Relaxed structures from a DFT study of these cases:
- bulk polar (Pca21) Hf0.5Zr0.5O2; ordered alloy, stress-free
- bulk rock-salt TiN; stress-free
- a shorted capacitor of polar (Pca21) Hf0.5Zr0.5O2 (001) between N-ended TiN(111) electrodes; 8 cation planes thick, ordered alloy, rock-salt TiN strained to fit the film, abrupt single-domain model

They can include metastable forms, forms that only their symmetry keeps from distorting, and reference structures, such as a clean host or a free molecule. Many lattices were held, and may come from another functional. Learned potentials proposed many of the starting structures, and made any amorphous part.

A periodic stack of film and electrode (3 H, 24 Hf, 60 N, 96 O, 50 Ti and 24 Zr atoms), relaxed in r2SCAN+rVV10 with its third lattice vector free:
257
Lattice="5.2453 0 0 0.0046 15.1053 0 -1.6278 -6.9012 34.945" pbc="T T T"
Hf 4.998 15.058 0.002
Hf 5.09 4.923 0.08
Zr 2.535 7.769 0.093
O 0.655 6.746 0.443
O 3.301 1.093 0.547
O 0.67 1.694 0.484
O 3.337 6.012 0.634
O 0.709 11.748 0.605
O 3.227 11.163 0.955
O 1.312 9.114 1.121
O 3.965 13.729 1.164
O 1.329 14.177 1.186
O 3.97 3.641 1.281
O 1.356 4.072 1.263
O 3.947 8.755 1.309
Hf 0.137 7.736 2.443
Zr 2.724 0.01 2.479
Hf 0.136 2.653 2.511
Hf 0.124 12.695 2.474
Zr 2.801 5.043 2.569
Zr 2.696 10.032 2.62
O 1.927 6.796 3.045
O 4.542 0.936 3.092
O 1.903 1.727 3.115
O 4.591 5.982 3.115
O 4.502 11.034 3.243
O 1.83 11.765 3.21
O 1.147 9.059 3.748
O 3.807 13.706 3.699
O 1.17 14.114 3.712
O 3.872 3.609 3.769
O 1.214 4.056 3.756
O 3.833 8.635 3.784
Hf -0.219 -0.055 5.006
Hf -0.191 4.98 5.045
Zr 2.4 12.732 5.035
Zr 2.413 2.659 5.055
Zr 2.408 7.687 5.056
Hf -0.231 10.031 5.066
O 3.25 0.904 5.603
O 0.614 1.691 5.633
O 3.241 5.919 5.579
O 0.624 6.717 5.661
O 3.233 10.971 5.657
O 0.624 11.753 5.704
O 1.316 -0.984 6.255
O 3.968 3.613 6.287
O 1.321 4.04 6.283
O 3.955 8.632 6.3
O 1.317 9.072 6.283
O 3.972 13.681 6.255
Zr 2.749 -0.035 7.55
Hf 0.129 2.663 7.557
Zr 2.753 4.998 7.572
Hf 0.131 7.703 7.565
Zr 2.745 10.036 7.583
Hf 0.129 12.734 7.554
O 4.543 0.921 8.149
O 1.923 1.73 8.117
O 1.925 6.761 8.133
O 4.547 5.953 8.151
O 4.54 10.991 8.175
O 1.914 11.794 8.155
O 3.835 -1.423 8.788
O 1.193 -0.98 8.786
O 3.845 3.608 8.805
O 1.2 4.052 8.802
O 3.844 8.641 8.818
O 1.195 9.081 8.814
Hf -0.222 -0.041 10.058
Zr 2.404 2.655 10.085
Hf -0.218 4.988 10.074
Zr 2.404 7.686 10.096
Hf -0.224 10.02 10.084
Zr 2.406 12.722 10.077
O 3.22 0.88 10.609
O 0.589 1.728 10.625
O 3.223 5.907 10.619
O 0.59 6.755 10.644
O 3.222 10.946 10.638
O 0.589 11.791 10.639
O 3.946 -1.427 11.312
O 1.306 -0.973 11.309
O 3.952 3.599 11.331
O 1.303 4.063 11.329
O 3.95 8.63 11.344
O 1.302 9.089 11.342
Hf 0.126 -2.366 12.543
Zr 2.754 -0.012 12.582
Hf 0.148 2.668 12.574
Zr 2.772 4.99 12.596
Hf 0.136 7.683 12.59
Zr 2.757 10.022 12.607
O 4.624 0.846 13.032
O 1.991 1.818 13.008
O 1.992 6.821 13.029
O 1.97 11.856 13.022
O 4.609 5.869 13.065
O 4.608 10.929 13.078
O 3.877 -1.463 13.834
O 1.215 -0.971 13.824
O 3.896 3.559 13.865
O 1.239 4.075 13.87
O 3.878 8.6 13.86
O 1.222 9.091 13.875
Zr 2.381 -2.437 14.982
Hf -0.243 -0.007 14.994
Zr 2.404 7.606 15.02
Hf -0.249 10.068 15.035
Zr 2.398 2.661 15.056
Hf -0.239 4.975 15.074
O 3.061 0.712 15.191
O 0.455 1.891 15.277
O 3.08 5.702 15.29
O 0.456 6.892 15.266
O 3.06 10.768 15.275
O 0.472 11.943 15.347
O 3.801 -1.552 16.392
O 1.238 -0.963 16.359
O 3.897 3.534 16.449
O 3.901 8.565 16.396
O 1.196 9.193 16.445
O 1.234 4.115 16.454
O -0.556 0.626 17.209
Hf 0.087 -2.382 17.342
Zr 2.756 0.109 17.28
O 2.083 1.926 17.267
Hf 0.16 2.452 17.346
O -0.566 5.728 17.339
O 2.091 6.948 17.26
Hf 0.196 7.54 17.302
O 1.999 -3.209 17.429
Zr 2.799 9.96 17.416
O -0.652 10.865 17.353
Zr 2.764 5.09 17.457
H 2.5 -2.899 18.27
H 0.147 5.027 18.556
H 0.143 10.561 18.635
N 0.456 -1.463 19.42
N 3.037 0.105 19.493
N 0.44 1.695 19.511
N 3.142 3.22 19.515
N 0.542 4.637 19.451
N 0.441 7.676 19.494
N 3.096 9.201 19.486
N 3.137 -2.913 19.621
N 3.108 6.115 19.587
N 0.521 10.668 19.607
Ti 3.957 -1.372 20.413
Ti 1.281 0.143 20.414
Ti 3.927 1.676 20.39
Ti 3.983 7.678 20.408
Ti 1.384 3.145 20.46
Ti 1.413 6.19 20.526
Ti 1.39 9.156 20.525
Ti 1.371 -2.87 20.55
Ti 3.967 4.65 20.569
Ti 3.97 10.719 20.618
N -0.408 0.117 21.748
N 2.214 1.629 21.741
N -0.395 -2.9 21.813
N 2.205 -1.378 21.779
N -0.396 3.142 21.785
N 2.212 4.653 21.793
N -0.392 6.165 21.815
N 2.223 7.665 21.793
N -0.407 9.158 21.814
N 2.216 10.684 21.814
Ti 0.501 -4.422 23.045
Ti 3.095 -2.907 23.035
Ti 0.457 -1.421 23.006
Ti 3.091 0.115 22.965
Ti 0.458 1.648 22.984
Ti 3.1 3.138 23.003
Ti 0.494 4.653 23.028
Ti 3.087 6.182 23.031
Ti 0.435 7.678 23.04
Ti 3.092 9.154 23.023
N 3.967 -4.418 24.223
N 1.34 -2.893 24.209
N 3.957 -1.384 24.188
N 1.326 0.112 24.174
N 3.945 1.612 24.171
N 1.333 3.128 24.181
N 3.974 4.645 24.204
N 1.355 6.159 24.22
N 3.979 7.661 24.236
N 1.351 9.168 24.23
Ti 2.192 -4.397 25.395
Ti -0.404 -2.88 25.402
Ti 2.22 -1.393 25.388
Ti -0.425 0.123 25.371
Ti 2.205 1.632 25.36
Ti -0.423 3.096 25.37
Ti 2.204 4.605 25.394
Ti -0.379 6.131 25.401
Ti 2.248 7.658 25.403
Ti -0.416 9.181 25.402
N 0.461 -4.408 26.618
N 3.089 -2.898 26.64
N 0.453 -1.393 26.614
N 3.079 0.11 26.607
N 0.446 1.617 26.601
N 3.083 3.114 26.607
N 0.473 4.619 26.599
N 3.111 6.147 26.64
N 0.48 7.656 26.635
N 3.103 9.192 26.606
Ti 1.3 0.103 27.839
Ti 3.892 1.605 27.838
Ti 1.307 3.109 27.834
Ti -1.299 -4.41 27.935
Ti 1.378 -2.917 27.946
Ti 3.941 -1.426 27.936
Ti -1.279 4.618 27.887
Ti 1.358 9.143 27.914
Ti 1.444 6.161 28.018
Ti -1.186 7.599 28.032
N -0.319 6.052 28.84
N 2.306 7.723 28.838
N 2.18 -4.479 28.869
N -0.338 -2.89 28.898
N 2.188 -1.324 28.889
N 2.182 1.62 28.935
N 2.204 4.575 28.883
N -0.427 9.221 28.902
N -0.445 0.113 28.963
N -0.445 3.122 28.951
Ti 0.52 -4.471 30.532
Ti 0.47 -1.496 30.532
Ti 3.071 0.045 30.533
Ti 0.433 1.633 30.472
Ti 3.062 3.201 30.508
Ti 0.418 4.787 30.51
Ti 3.126 8.998 30.559
N 1.293 3.199 31.147
N 1.388 -2.955 31.197
N 1.311 0.089 31.226
N -1.312 1.632 31.219
N -1.229 -4.559 31.307
N -1.29 -1.419 31.346
N 1.369 6.194 31.303
N -1.27 7.59 31.323
N 1.395 -5.905 31.39
N -1.267 4.63 31.383
Ti 3.271 -3.035 32.12
Ti 0.525 7.646 32.097
Ti 3.062 6.072 32.279
O -0.631 -2.939 33.644
O -0.689 6.901 33.623
O 1.897 7.429 33.571
O 2.139 -3.01 33.697
O 2.315 4.889 33.656
O 1.894 2.01 33.791
Zr 0.793 -4.033 34.881
Hf 3.004 3.358 34.866
Zr 0.825 5.894 34.868

A periodic stack of film and electrode (3 H, 24 Hf, 60 N, 96 O, 50 Ti and 24 Zr atoms), relaxed in r2SCAN+rVV10 with its third lattice vector free:
257
Lattice="5.2453 0 0 0.0046 15.1053 0 1.2477 4.081 34.8405" pbc="T T T"
Hf 5.086 4.788 0.13
Zr 2.465 7.627 0.139
O 3.299 0.892 0.519
O 3.495 10.953 0.497
O 0.691 1.522 0.57
O 3.303 5.825 0.561
O 0.667 6.585 0.641
O 3.999 8.552 1.246
O 1.318 9.074 1.21
O 1.314 13.826 1.214
O 3.975 3.488 1.313
O 1.359 3.918 1.285
O 4.024 13.571 1.252
Hf 0.174 7.638 2.539
Zr 2.834 10.031 2.482
Zr 2.761 15.033 2.461
Hf 0.171 2.546 2.56
Zr 2.802 4.944 2.579
Hf 0.109 12.76 2.665
O 1.992 6.738 3.042
O 1.916 11.752 2.971
O 4.55 0.824 3.106
O 1.954 1.644 3.108
O 4.599 5.881 3.112
O 4.58 10.971 3.115
O 3.899 8.614 3.741
O 1.256 9.053 3.731
O 3.9 3.533 3.791
O 1.245 3.992 3.772
O 3.833 13.658 3.78
O 1.225 14.112 3.771
Zr 2.452 7.665 5.047
Hf 5.073 9.972 5.028
Zr 2.445 2.628 5.098
Hf 5.07 4.937 5.066
Zr 2.434 12.693 5.088
Hf 5.046 15.042 5.085
O 0.618 11.773 5.545
O 3.262 0.86 5.625
O 0.623 1.689 5.605
O 3.263 5.876 5.554
O 0.64 6.721 5.571
O 3.265 10.924 5.565
O 3.984 3.571 6.307
O 1.339 4.023 6.3
O 3.989 8.604 6.264
O 1.341 9.064 6.259
O 3.975 13.635 6.291
O 1.331 14.098 6.29
Hf 5.406 2.647 7.595
Zr 2.791 4.969 7.597
Hf 5.411 7.671 7.551
Zr 2.788 10.001 7.565
Hf 5.401 12.719 7.571
Zr 2.785 15.049 7.601
O 1.976 6.761 8.049
O 1.966 11.791 8.044
O 1.97 1.725 8.079
O 4.607 5.898 8.08
O 4.596 10.944 8.09
O 4.607 15.968 8.108
O 3.897 3.565 8.819
O 1.249 4.033 8.817
O 3.892 8.603 8.779
O 1.246 9.066 8.778
O 3.895 13.637 8.804
O 1.239 14.095 8.808
Zr 2.438 2.63 10.118
Hf 5.062 4.951 10.097
Zr 2.44 7.648 10.075
Hf 5.062 9.985 10.055
Zr 2.436 12.706 10.083
Hf 5.06 15.036 10.092
O 3.231 5.848 10.515
O 0.605 6.757 10.542
O 3.244 10.906 10.548
O 3.234 15.92 10.542
O 0.603 1.722 10.566
O 0.62 11.771 10.582
O 3.97 3.558 11.333
O 1.324 4.044 11.334
O 3.981 8.597 11.292
O 1.32 9.073 11.291
O 3.963 13.628 11.32
O 1.331 14.1 11.325
Zr 2.78 9.999 12.544
Hf 5.425 2.636 12.586
Zr 2.802 4.979 12.61
Hf 5.42 7.65 12.55
Hf 5.408 12.709 12.561
Zr 2.798 15.047 12.611
O 2.047 1.797 12.922
O 4.685 5.813 12.918
O 2.048 6.841 12.891
O 4.634 10.881 13.002
O 1.988 11.801 13.034
O 4.682 15.885 12.951
O 3.945 3.533 13.837
O 1.281 4.051 13.845
O 3.902 8.577 13.796
O 1.289 9.082 13.812
O 3.922 13.585 13.841
O 1.256 14.08 13.83
Hf 5.04 9.993 14.942
Zr 2.451 2.622 15.022
Hf 5.045 4.991 15.026
Zr 2.44 7.595 14.992
Hf 5.049 15.071 15
O 3.1 5.696 15.062
O 5.71 6.935 15.125
Zr 2.407 12.673 15.057
O 3.103 15.771 15.11
O 5.736 1.891 15.174
O 3.159 10.778 15.31
O 5.698 11.855 15.382
O 1.283 14.189 16.328
O 3.928 3.539 16.379
O 1.293 4.118 16.399
O 3.909 8.628 16.378
O 1.178 9.178 16.385
O 3.936 13.589 16.379
O 4.669 5.755 17.138
O 2.075 6.878 17.134
O 4.73 15.807 17.15
O 2.085 12.021 17.234
O 2.138 16.986 17.16
Hf 5.467 2.503 17.277
Hf 5.433 7.549 17.265
Zr 2.704 10.146 17.316
Zr 2.83 15.167 17.294
Zr 2.818 5.062 17.445
Hf 5.465 12.696 17.401
O 4.554 10.926 17.791
N 0.838 13.962 19.339
N 3.465 3.456 19.361
N 0.901 4.893 19.411
N 0.734 7.914 19.401
N 3.354 9.318 19.368
N 0.745 17.04 19.443
N 3.43 6.361 19.474
N 1.054 10.951 19.45
N 3.516 12.563 19.462
N 3.365 15.49 19.471
Ti 4.412 10.9 19.821
Ti 1.71 3.414 20.324
Ti 4.366 4.919 20.34
Ti 1.687 6.421 20.303
Ti 4.344 13.987 20.341
Ti 1.629 15.493 20.336
Ti 4.259 17.023 20.321
Ti 4.271 7.92 20.374
Ti 1.675 9.436 20.399
Ti 1.795 12.466 20.373
N 5.172 9.443 21.641
N 5.183 3.41 21.696
N 2.574 4.904 21.705
N 5.199 6.404 21.692
N 2.551 7.913 21.691
N 2.58 10.952 21.695
N 5.23 12.485 21.685
N 2.57 13.986 21.696
N 5.196 15.499 21.682
N 2.559 17.022 21.676
Ti 3.455 3.402 22.897
Ti 0.83 4.934 22.913
Ti 3.429 6.424 22.922
Ti 0.84 7.908 22.897
Ti 3.461 9.476 22.863
Ti 6.025 10.949 22.86
Ti 3.468 12.452 22.865
Ti 0.832 13.98 22.888
Ti 3.452 15.498 22.905
Ti 6.068 17.024 22.899
N 1.699 3.405 24.088
N 4.321 4.914 24.096
N 1.696 6.416 24.098
N 4.314 7.935 24.075
N 1.691 9.451 24.067
N 4.318 10.954 24.064
N 1.701 12.463 24.057
N 4.321 13.967 24.064
N 1.691 15.492 24.073
N 4.319 17.006 24.08
Ti 5.189 15.488 25.235
Ti 5.181 3.387 25.294
Ti 2.567 4.921 25.294
Ti 5.202 6.436 25.287
Ti 2.553 7.926 25.265
Ti 5.175 9.438 25.262
Ti 2.583 10.958 25.264
Ti 5.191 12.461 25.258
Ti 2.58 13.974 25.275
Ti 2.572 16.991 25.287
N 3.45 3.403 26.524
N 6.071 4.916 26.526
N 3.445 6.43 26.513
N 6.064 7.929 26.516
N 3.446 9.437 26.494
N 6.062 10.949 26.487
N 3.436 12.453 26.492
N 6.053 13.96 26.471
N 3.45 15.484 26.491
N 6.065 17 26.495
Ti 1.684 9.403 27.737
Ti 4.259 13.938 27.705
Ti 1.649 15.47 27.689
Ti 4.297 16.979 27.729
Ti 1.769 3.39 27.784
Ti 4.348 4.844 27.8
Ti 1.688 6.448 27.813
Ti 4.342 7.936 27.786
Ti 4.313 10.998 27.755
Ti 1.742 12.431 27.771
N 5.293 3.393 28.822
N 2.56 5.006 28.828
N 5.149 6.354 28.838
N 2.65 7.952 28.792
N 5.145 9.529 28.816
N 2.524 10.871 28.808
N 5.278 12.46 28.796
N 2.503 14.014 28.774
N 2.521 16.908 28.784
N 5.17 15.464 28.874
Ti 6.013 13.913 30.2
Ti 3.367 9.491 30.311
Ti 5.986 10.855 30.305
Ti 3.485 15.522 30.253
Ti 6.074 17.11 30.287
Ti 6.127 4.885 30.39
Ti 3.511 6.327 30.35
N 4.36 14.03 31.13
N 1.696 15.473 31.132
N 4.305 16.959 31.116
N 1.741 18.495 31.091
N 1.8 6.346 31.233
N 4.302 7.958 31.186
N 1.686 9.439 31.194
N 4.311 10.927 31.206
N 1.649 12.443 31.161
N 4.393 4.97 31.327
Ti 6.267 7.833 32.039
Ti 3.632 12.542 31.993
Ti 3.625 18.465 32.04
H 3.822 8.037 32.099
H 1.168 12.354 32.071
H 1.701 15.567 32.158
O 2.312 7.993 33.549
O 2.461 12.59 33.542
O 4.953 12.591 33.503
O 4.925 17.94 33.542
O 2.479 18.28 33.545
O 5.094 7.723 33.619
O 2.139 15.479 34.348
Hf 6.348 13.779 34.64
Zr 3.716 16.747 34.73
Zr 3.691 6.765 34.833
Hf 6.302 18.929 34.814

A periodic stack of film and electrode (24 Hf, 60 N, 96 O, 50 Ti and 24 Zr atoms), relaxed in r2SCAN+rVV10 with its third lattice vector free:
254
Lattice="5.2453 0 0 0.0046 15.1053 0 1.2842 0.9416 34.8708" pbc="T T T"
Hf 4.997 15.054 0.003
Hf 5.081 4.922 0.082
Zr 2.525 7.764 0.087
O 0.644 6.745 0.427
O 3.299 1.086 0.535
O 0.669 1.693 0.457
O 3.324 6.002 0.614
O 0.707 11.75 0.6
O 3.224 11.149 0.942
O 1.287 9.12 1.098
O 3.96 13.722 1.162
O 1.329 14.176 1.181
O 3.961 3.632 1.277
O 1.347 4.067 1.258
O 3.929 8.742 1.306
Hf 0.129 7.732 2.441
Hf 0.132 2.654 2.515
Hf 0.122 12.695 2.477
Zr 2.728 15.111 2.483
Zr 2.794 5.039 2.567
Zr 2.691 10.032 2.617
O 1.926 6.8 3.017
O 4.544 0.928 3.074
O 1.903 1.729 3.098
O 4.59 5.971 3.091
O 4.501 11.027 3.224
O 1.831 11.769 3.197
O 1.144 9.059 3.734
O 3.808 13.701 3.697
O 1.17 14.117 3.709
O 3.871 3.601 3.765
O 1.213 4.057 3.753
O 3.83 8.631 3.775
Hf 5.046 4.975 5.044
Zr 2.401 7.682 5.049
Zr 2.393 12.733 5.037
Hf 5.026 15.048 5.006
Zr 2.405 2.658 5.056
Hf 5.009 10.029 5.06
O 3.241 0.898 5.585
O 0.605 1.695 5.615
O 3.229 5.909 5.55
O 0.612 6.722 5.631
O 3.224 10.967 5.635
O 0.614 11.759 5.686
O 3.957 3.607 6.284
O 1.31 4.041 6.28
O 3.945 8.629 6.285
O 1.308 9.073 6.266
O 3.962 13.679 6.252
O 1.311 14.126 6.254
Hf 5.37 2.662 7.559
Zr 2.748 4.99 7.574
Hf 5.368 7.699 7.553
Zr 2.736 10.036 7.572
Hf 5.369 12.739 7.551
Zr 2.751 15.072 7.554
O 4.543 0.913 8.134
O 1.923 1.733 8.097
O 4.547 5.941 8.122
O 1.925 6.764 8.097
O 1.909 11.799 8.137
O 4.537 10.991 8.153
O 3.846 3.598 8.802
O 1.2 4.049 8.799
O 3.838 8.64 8.794
O 1.191 9.08 8.791
O 3.841 13.68 8.786
O 1.196 14.128 8.789
Zr 2.401 2.649 10.092
Hf 5.023 4.975 10.075
Zr 2.404 7.675 10.075
Hf 5.021 10.021 10.063
Zr 2.398 12.736 10.072
Hf 5.021 15.063 10.07
O 3.209 0.863 10.593
O 0.581 1.729 10.606
O 3.212 5.892 10.581
O 0.583 6.755 10.606
O 3.216 10.951 10.611
O 0.597 11.785 10.643
O 3.944 3.589 11.327
O 1.296 4.059 11.325
O 3.952 8.628 11.308
O 1.295 9.085 11.304
O 3.94 13.667 11.317
O 1.303 14.127 11.322
Hf 5.389 2.664 12.582
Zr 2.763 4.995 12.595
Hf 5.382 7.673 12.56
Zr 2.74 10.034 12.552
Hf 5.374 12.743 12.561
Zr 2.761 15.08 12.604
O 4.626 0.83 13.013
O 1.995 1.813 12.986
O 4.617 5.864 13.013
O 1.992 6.835 12.982
O 4.587 10.927 13.049
O 1.936 11.82 13.099
O 3.898 3.571 13.848
O 3.856 8.61 13.817
O 1.243 9.101 13.828
O 1.213 14.115 13.843
O 1.238 4.081 13.854
O 3.875 13.625 13.851
Hf 5.001 10.027 14.95
Zr 2.41 2.658 15.044
Hf 5.007 5.014 15.049
Zr 2.399 7.633 15.019
Hf 5.008 15.101 15.018
Zr 2.369 12.715 15.073
O 3.067 0.709 15.185
O 5.702 1.915 15.242
O 3.064 5.73 15.206
O 5.672 6.959 15.207
O 3.129 10.824 15.361
O 5.66 11.883 15.442
O 3.898 3.567 16.4
O 1.255 4.145 16.414
O 3.878 8.674 16.4
O 1.138 9.224 16.405
O 3.896 13.622 16.395
O 1.247 14.221 16.35
O 4.7 0.716 17.219
O 2.104 1.93 17.228
O 4.664 5.77 17.232
O 2.055 6.961 17.203
Hf 5.429 2.526 17.299
Hf 5.393 7.581 17.278
Zr 2.665 10.183 17.332
O 2.049 12.06 17.294
Zr 2.794 15.212 17.313
Zr 2.78 5.128 17.422
Hf 5.424 12.725 17.408
O 4.504 10.969 17.87
N 3.406 3.465 19.432
N 3.292 9.337 19.411
N 0.779 13.983 19.404
N 5.933 1.95 19.505
N 0.836 4.905 19.476
N 3.364 6.38 19.532
N 5.915 7.93 19.451
N 0.999 10.971 19.512
N 3.448 12.589 19.533
N 3.309 15.508 19.526
Ti 4.347 10.925 19.867
Ti 1.619 6.434 20.345
Ti 4.206 1.929 20.384
Ti 1.655 3.425 20.374
Ti 4.303 4.924 20.368
Ti 4.201 7.936 20.401
Ti 1.606 9.452 20.428
Ti 1.731 12.491 20.421
Ti 4.29 14.005 20.4
Ti 1.58 15.51 20.375
N 2.503 1.927 21.74
N 5.133 6.42 21.747
N 2.487 7.932 21.738
N 5.109 9.459 21.683
N 2.518 10.974 21.745
N 5.171 12.514 21.742
N 5.137 15.519 21.745
N 5.128 3.432 21.75
N 2.511 4.918 21.761
N 2.512 14.016 21.76
Ti 6.028 7.937 22.948
Ti 3.4 9.51 22.893
Ti 5.961 10.987 22.9
Ti 3.404 12.475 22.932
Ti 6.014 1.915 22.973
Ti 3.385 3.428 22.962
Ti 5.996 4.928 22.954
Ti 3.372 6.428 22.964
Ti 6.021 14.023 22.957
Ti 3.381 15.515 22.973
N 1.638 3.426 24.15
N 4.259 4.932 24.14
N 1.625 6.436 24.128
N 4.238 7.95 24.107
N 1.615 9.463 24.091
N 4.249 10.978 24.098
N 1.641 12.489 24.118
N 4.274 13.996 24.137
N 1.65 15.506 24.149
N 4.261 1.914 24.151
Ti 2.5 1.902 25.331
Ti 5.125 3.433 25.324
Ti 2.513 4.949 25.328
Ti 5.135 6.446 25.321
Ti 2.48 7.962 25.304
Ti 5.097 9.469 25.281
Ti 2.505 10.939 25.274
Ti 5.125 12.454 25.299
Ti 2.537 13.996 25.328
Ti 5.165 15.503 25.33
N 6.022 1.926 26.543
N 3.364 6.447 26.548
N 5.988 7.954 26.538
N 3.355 9.463 26.532
N 5.991 10.953 26.523
N 3.386 12.452 26.518
N 3.382 3.432 26.551
N 6.004 4.94 26.577
N 6.029 13.985 26.567
N 3.4 15.491 26.572
Ti 4.265 1.871 27.828
Ti 4.216 7.939 27.756
Ti 1.566 9.441 27.758
Ti 4.211 10.958 27.774
Ti 1.628 12.475 27.815
Ti 1.612 3.414 27.872
Ti 4.296 4.908 27.886
Ti 1.612 6.398 27.874
Ti 4.357 14.016 27.929
Ti 1.726 15.442 27.953
N 2.485 1.955 28.833
N 5.097 3.359 28.798
N 2.575 4.948 28.822
N 5.102 6.514 28.808
N 5.094 9.466 28.84
N 5.119 12.415 28.795
N 2.593 13.888 28.761
N 5.219 15.559 28.765
N 2.465 7.955 28.871
N 2.47 10.963 28.855
Ti 3.354 9.471 30.395
Ti 5.979 11.045 30.429
Ti 3.331 12.637 30.432
Ti 6.037 1.725 30.488
Ti 3.434 3.358 30.464
Ti 3.39 6.338 30.456
Ti 5.992 7.881 30.453
N 4.302 4.883 31.117
N 4.231 7.93 31.14
N 1.607 9.473 31.13
N 4.208 11.04 31.06
N 1.688 3.276 31.238
N 4.283 14.03 31.228
N 1.645 15.424 31.245
N 4.31 1.93 31.32
N 1.626 6.419 31.259
N 1.648 12.469 31.3
Ti 3.436 15.48 32.026
Ti 6.198 4.8 32.057
Ti 5.972 13.903 32.221
O 2.223 14.736 33.544
O 4.811 15.258 33.492
O 5.051 4.818 33.615
O 2.279 4.917 33.56
O 5.241 12.72 33.577
O 4.809 9.845 33.713
Zr 3.703 3.799 34.809
Hf 5.927 11.179 34.803
Zr 3.735 13.726 34.802
